Simulation summary

| crystal | case | functional | remark | result |
|---|---|---|---|---|
| O interstitial near the interface of a-Al₂O₃ and the (-201) face of β-phase Ga₂O₃ | at a depth of 3.1 Å in amorphous Al₂O₃ from interface 1, bonded to 2 Al + 1 O for q = +2 and to 3 Al for q = -2 | HISS | one site in one model; its depth differs with its charge; the same calculation in HSE06 missed its lab check | Fermi-level position of the +2/+1 charge-state crossover above the β-Ga₂O₃ VBM 1.58 eV; Fermi-level position of the +1/0 charge-state crossover above the β-Ga₂O₃ VBM 2.78 eV |
| single O vacancy in the near-interface region of an amorphous SiO₂/(-201)-oriented β-Ga₂O₃ structure | site 2.9 Å inside β-Ga₂O₃, measured from interface 1, coordinated by 4 Ga | TASK | one site in one model; a metastable level in HSE06; not converged with the cell's size; the same calculation in HSE06 missed its lab check | Fermi-level position of the +2/+1 charge-state crossover above the β-Ga₂O₃ VBM 2.80 eV; Fermi-level position of the -1/-2 charge-state crossover above the β-Ga₂O₃ VBM 2.53 eV |